DFT results

* MnNi2Cl6 [C2/m, #12]: vdW-DF-cx net magnetization 1.00 μ_B/atom
* CrSn2 [P6422, #181]: DFT-PBEsol net magnetization 0.83 μ_B/atom
* Ni, (111) surface slab, thickness ≈ 10 Å, Fe substituted for the outermost Ni: DFT-PBE net magnetization 1.41 μ_B/atom
* (11-20)-oriented TiNbN2 surface [P-6m2, #187], 5.9 Å thick film: DFT-PBE net magnetization 0.10 μ_B/atom
* rutile VO2 [P42/mnm], (100) surface, 9.1 Å film: vdW-DF2 net magnetization 0.33 μ_B/atom
* (110)-oriented NiCuO4 surface [Imma, #74], 4.0 Å thick film: DFT-PBEsol net magnetization 0.17 μ_B/atom
* (110)-oriented CsCl-type CoSi surface [Pm-3m, #221], 11.7 Å thick film: vdW-DF net magnetization 0.20 μ_B/atom
* HfCo, (110) surface slab, thickness ≈ 9 Å, Fe substituted for the outermost Hf: DFT-PBEsol net magnetization 1.21 μ_B/atom
* Mn2FeO6 [Cmce, #64], 2D sheet, 2 ML: DFT (LDA) (remark: not the ground state) net magnetization 0.89 μ_B/atom
* (010)-oriented Nb2Cr2CN surface [P21/m, #11], 7.6 Å thick film: r2SCAN+rVV10 (remark: doubtful) net magnetization 0.27 μ_B/atom
* VHfS4 [P2/m, #10]: DFT-HSE06 net magnetization 0.17 μ_B/atom
* IrRhPt2O8 [Immm]: optB86b-vdW net magnetization 0.02 μ_B/atom